Calculated properties

When W replacing Mo (W_Mo) in Mo2N (#141) (Δμi ≤ 0 and vacancy E_f ≥ 0 as the only bounds on the rich limits, no limits from other compounds) is calculated with optB86b-vdW on r²SCAN geometries (remark: not checked against measurements; the host's order may not be its lowest; the perfect host can distort, which makes this less sure; may not be converged with the cell's size), the heat of solution of bulk tungsten at the Mo-rich limit is -0.44 eV and the heat of solution of bulk tungsten at the N-rich limit is -0.69 eV.